Ag₂CdZn₃In₂S₈(011) (#1) was studied in DFT-r2SCAN, where its surface energy equals 0.3 J m⁻². Within DFT-r2SCAN, the (11-3) surface of Sc2Hf3Ge4 (P21/c) is found to have a surface energy of 1.7 J m⁻². Within DFT-r2SCAN, Hf₂MoAl₃(213̄1) (#166) is found to have a surface energy of 2.1 J m⁻². Within DFT-r2SCAN, HgSc₂O₄(100) (#12) is found to have a surface energy of 0.6 J m⁻².